{"compound": "amorphous In94Sn6 oxide", "method": "r2SCAN+rVV10", "remark": "a learned potential made the glass", "density [g/cm³]": 6.900, "Young's modulus [GPa]": 116, "mean coordination of the cations": 5.67, "mean bond length [Å]": 2.160, "formation energy [eV/atom]": -1.78}
{"compound": "a-In-Si-Zn-O (cation ratio In:Si:Zn = 50:30:20)", "method": "r²SCAN", "remark": "a learned potential made the glass", "static dielectric constant": 12.3}